Calculated properties

Q: What does r²SCAN+rVV10 give for a polar Pca2_1 Hf₀.₅Zr₀.₅O₂(001) slab between the (110) faces of two tungsten electrodes shorted together (thickness 10 cation planes, chemically ordered alloy, bcc-W strained in plane to the ferroelectric, atomically sharp interfaces, monodomain, polarization with respect to the cubic fluorite phase) (remark: the same calculation in HSE06 missed its lab check)?
A: The conduction-band offset from the electrode Fermi level (P away from the interface) is 1.55 eV, the φBn at the interface where P points from the film into the electrode is 1.92 eV, the hole barrier height for polarization directed away from the interface is 3.06 eV and the hole barrier Φh at the interface with positive bound polarization charge is 2.68 eV.

Task: estimate the ωB97M-V//ωB97X-D3(BJ) result for the fragmentation of an isolated MoBr₂(CO) molecule into MoBr₂⁻ and CO upon electron attachment (remark: not checked against measurements).
Answer: thermodynamic threshold energy at 0 K -1.56 eV

Task: estimate the DFT-r2SCAN result for the Σ33 (225)[1-10] symmetric tilt grain boundary in diamond-cubic Si (remark: from thin grains and few k-points, so it can be tenths of an eV off).
Answer: highest occupied state energy referenced to the bulk valence-band maximum -0.08 eV and lowest unoccupied level relative to the bulk conduction band minimum 0.06 eV

Task: estimate the PBEsol ΔSCF on r²SCAN+rVV10 geometries result for a surface W atom (bonded to H and 10 W; level with the adsorbate-free surface's top heavy atom; one of 2 alike) beside the adsorbed product of the step SiH4 → SiH3* + H* on clean W(110) (adsorbed at a surface density of 0.88 × 10¹⁴ per cm²) (remark: its lab check passed, but had no case like this; the product may have lower forms).
Answer: binding energy Eb of the tungsten 4f7/2 level with respect to the Fermi energy after calibration to one experimental line 31.23 eV and W 4f7/2 binding energy shift relative to the substrate peak -0.16 eV

Task: estimate the rev-vdW-DF2 with HSE06 band edges result for a phosphorus atom occupying a zirconium lattice site in ferroelectric orthorhombic O₂Zr (chemical potentials referenced to the elemental phases) (remark: not checked against measurements).
Answer: formation energy (EF = Eg/2) 6.54 eV and stable charge state q at midgap EF 1 e

Task: estimate the LAK on r²SCAN geometries result for an O atom (bonded to 2 In and 1 Ga; 2.94 Å from the defect) at an O vacancy holding one H (charge +1; as H on metal; the missing O was bonded to 1 In, 1 Ga and 1 Zn; nearest metals In at 2.1 Å, Zn at 2.4 Å, Ga at 3.3 Å, In at 3.5 Å and Zn at 3.7 Å) in amorphous InGaZnO₄ with a low mass density of 5.24 g cm⁻³ (remark: such values missed their lab check; a learned potential made the glass; includes a lasting rearrangement of the glass).
Answer: ¹⁷O quadrupole coupling constant (C_Q) 4.95 MHz

Task: estimate the CCSD(T)//ωB97X-D3(BJ) result for gaseous TaO2I (name: iododioxotantalum) (remark: not checked against measurements; probably a little low, as the bonds to iodine come out too short).
Answer: vertical electron affinity (VEA) 2.57 eV and vertical electron detachment energy of the anion 2.88 eV

Q: What does DFT-r2SCAN give for trigonal In₃Ni₂ (P-3m1)?
A: The lattice parameter a is 4.384 Å and the lattice parameter c is 5.289 Å.
In experiments on it, a = 4.387, c = 5.295 Å (δ', D5_13).

Q: What does r²SCAN on r²SCAN+rVV10 geometries give for a surface O atom (bonded to H and Si, and to Ru of the adsorbate; level with the adsorbate-free surface's top heavy atom) beside the adsorbed product of the step O-Ru(C5H5)(CO)2* + H2O → O-Ru(OH)(CO)2* + CpH (earlier: RuCpEt(CO)2 binds at O-H and loses Et as C2H6) on silanol-terminated SiO₂ (α-cristobalite, (101) face) with 4.9 single ≡Si–OH sites per nm² (adsorbed at a surface density of 0.61 × 10¹⁴ per cm²) (remark: the product may have lower forms)?
A: The Q_Bader of O (ground state) is -1.40 e and the Bader charge of O with the core hole (hole charge included) is -0.87 e.

Task: estimate the PBE0-D3(BJ)/SMD//B3LYP-D4 result for Si–N bond cleavage by aqueous HF₂⁻ in the silicon nitride cluster model Si(NH₂)₃-NH₂ (plus 3 explicit H2O, etchant conc. 1 M, proceeding associatively) (remark: this method missed its lab check).
Answer: ΔGRC relative to isolated reactants (T = 25 °C) 11.5 kJ/mol, relative Gibbs energy of TS1 (Si-F formation, 25 °C, separated reactants taken as zero) 35.2 kJ/mol, relative free energy ΔG of the adduct IM1 at 25 °C (separated reactants taken as zero) -22.5 kJ/mol, Gibbs free energy of the second intermediate (adduct) relative to the separated reactants at 25 °C -22.9 kJ/mol, Gibbs energy of the Si–N cleavage transition state (TS2) at 25 °C measured from the reactants at infinite separation 2.0 kJ/mol and ΔGPC relative to isolated reactants (T = 25 °C) -59.9 kJ/mol

Task: estimate the r²SCAN+rVV10 on rev-vdW-DF2 geometries result for K single atom on a free-standing 1H-TaS₂ monolayer with a single O-for-S substitution in the top S layer (remark: not checked against measurements; noisy, as this method makes the sheet falsely magnetic).
Answer: penetration barrier from above, relative to the landing site 8.26 eV and penetration barrier from below, relative to the landing site 8.05 eV

Q: What does PBE0-D3(BJ)/SMD//B3LYP-D4 give for the aqueous cleavage of the Si-O bond of Si(OSi(OH)3)(OH)2-OSi(OH)3 (a cluster model of SiO2) by H3PO4 (3 additional explicit water molecules, 1 M etchant, associative pathway, not the lowest path found) (remark: this method missed its lab check)?
A: The largest free energy barrier at 25 °C measured from the reactants or any preceding minimum is 61.1 kJ/mol.

Q: What does a collision-limit estimate on ωB97M(2)//PBE0-D3(BJ) give for the gas-phase reaction SiCl2(NCMe) → SiCl2 + MeCN (NCMe: acetonitrile) (remark: not checked against measurements; at the collision or kT/h limit)?
A: The log10(k∞,max/s⁻¹) at 300 °C is 13.1.

Q: What does transition-state theory on rev-vdW-DF2//r²SCAN+rVV10 give for the reaction [C4H7O2]* + Ru(EtCp)2 → EtCp* + [C4H7O2]Ru(EtCp) (Ru(EtCp)2 = bis(ethylcyclopentadienyl)ruthenium) at a full inhibitor layer of butanoic acid (bound by nPrCOOH + NH2* → C4H7O2* + NH3; 4.3 per nm²) on a-Si₃N₄ slab terminated by NH₂ (4.3 nm⁻²) and NH (4.3 nm⁻²) (1.16 nm² periodic slab, gas held at 10 Pa) (remark: not checked against measurements; from a constrained structure, not a true saddle; its edge-sharing tetrahedra may be unusually reactive; one patch of a glass that a learned potential made; the final products' energy is unknown; the slab has a lower form; with estimated vibrations)?
A: The log10(r_net / s⁻¹) per site at 150 °C, competing reactions neglected is -92.3, the log10(r_net / s⁻¹) per site at 250 °C, competing reactions neglected is -74.9 and the log10(r_net / s⁻¹) per site at 350 °C, competing reactions neglected is -63.1.

Q: What does DFT-r2SCAN give for the asymmetric 52.2° grain boundary (3 -4 0)/(2 -11 10) (Σ75) in bcc Ta (remark: not checked against measurements; may depend on the cell's size)?
A: The grain boundary energy (γgb) is 1.29 J/m^2.

Task: estimate the B2GP-PLYP-D3(BJ)//ωB97X-D3(BJ) result for the gas-phase dissociation SnH3(iPr) → SnH3 + iPr (remark: not checked against measurements).
Answer: BDE(0 K) 2.58 eV

Q: What does scalar-relativistic ωB97M-V give for an isolated neutral Si–Ti atom pair (CM-frame energies, classical scattering off the repulsive wall of the lowest electronic state found) (remark: not checked against measurements)?
A: The momentum-transfer cross section at 100 eV is 3.17 Å², the momentum-transfer cross section at 300 eV is 1.83 Å², the momentum-transfer cross section at 1000 eV is 0.808 Å² and the momentum-transfer cross section at 3000 eV is 0.359 Å².

Task: estimate the RPBE//rev-vdW-DF2 result for the reaction PF* → F* + P* on Ni/Si-terminated NiSi(111).
Answer: activation barrier relative to the adsorbed reactant 0.50 eV

Task: estimate the r²SCAN with HSE06 band edges result for an indium atom occupying a gallium lattice site in monoclinic Al₇GaN₈ (Cm) (chemically ordered alloy, growth conditions giving the lowest formation energy, Δμ(In) = 0 eV, Δμ(Ga) = -0.27 eV with respect to elemental In and Ga) (remark: not checked against measurements).
Answer: ΔEf(q = 0) with the Fermi energy at the VBM 1.48 eV, ΔEf(q = -1) with the Fermi energy at the VBM 7.32 eV, ΔEf(q = -2) with the Fermi energy at the VBM 12.62 eV and formation energy (EF = Eg/2) 1.48 eV

Task: estimate the DFT-r2SCAN result for Cu-doped Σ7 (321)[-111] symmetric tilt grain boundary in fcc Ir (Ir-site substitution, d = 2.0 Å from the GB plane, GB area per solute 0.83 nm²) (remark: this method missed its lab check).
Answer: segregation energy relative to a substitutional site in bulk Ir (negative = favorable segregation) -0.05 eV

Q: What does a collision-limit estimate on PBE0-D3(BJ) give for the gas-phase reaction GeMe3(OSiMe3) → GeMe3 + OSiMe3 (remark: not checked against measurements)?
A: The log10(k∞,max/s⁻¹) at 200 °C is -29.8, the log10(k∞,max/s⁻¹) at 300 °C is -21.2 and the log10(k∞,max/s⁻¹) at 400 °C is -15.1.

Q: What does PBEsol at r²SCAN's lattice give for the complex formed by a fluorine atom occupying an oxygen lattice site and a hydrogen interstitial defect in anatase O₂Ti (I4₁/amd) (charge +2, C1 but nearly Cs symmetry, local vibrational mode: the 2nd highest of 2, a bend or wag of H across its bond to O) (remark: the defect's name may not fit its relaxed structure)?
A: The harmonic wavenumber ν̃ is 878 1/cm.

Task: estimate the ωB97M-V//ωB97X-D3(BJ) result for the dissociation of WFCl₄⁻ into WCl₄⁻ and F in the gas phase (remark: not checked against measurements).
Answer: fragmentation energy at 0 K 5.32 eV

Task: estimate the ωB97M-V/SMD//B3LYP-D4 result for Ge–Si bond oxidation by peracetic acid (PAA) in water for the Ge(OSiH₃)(SiH₃)₂-SiH₃ cluster model of SiGe beneath its native oxide (concerted oxidation pathway, an alternative to the lowest one located, 3 additional explicit waters, etchant concentration 1 mol/L) (remark: this method missed its lab check; ωB97M-V's barriers for Ge and SiGe are far above those from measured etch rates).
Answer: largest free energy barrier at 25 °C measured from the reactants or any preceding minimum 96.0 kJ/mol